DFT results

We ran DD-RSH-CAM on orthorhombic SrO$_2$ (space group Pnma) and found that its computed direct band gap is 7.393 eV.
We ran PBE0 on hexagonal BaAs (space group P$\bar{6}$m2) (on the lattice of BaSb) and found that its computed direct band gap is 1.784 eV.
When orthorhombic K$_2$Au$_2$TiSe$_4$ (space group C222) is calculated with r2SCAN, the computed direct band gap is 1.572 eV.
When TlGaCl6 (space group C2) is calculated with r2SCAN, the computed direct band gap is 2.975 eV.
When rhombohedral Pb$_3$MgSe$_4$ (space group R$\bar{3}$m) (-0.75% uniaxial strain along [1-100]) is calculated with AM05, the computed direct band gap is 0.563 eV.
When monoclinic ordered Hf$_{0.5}$Ti$_{0.5}$SSe (space group Cm) is calculated with rVV10 (remark: doubtful: the gap is so narrow that the bands may be crossed or inverted), the computed direct band gap is 0.075 eV.
We ran GLLB-SC on orthorhombic CTe$_2$ (space group Pbcn) (at 1.5 GPa) and found that its computed direct band gap is 0.762 eV.
We ran PBEsol on Na4AlGaF10 (space group C2/m) (+5.4% shear strain between [100] and [010]) and found that its computed direct band gap is 5.657 eV.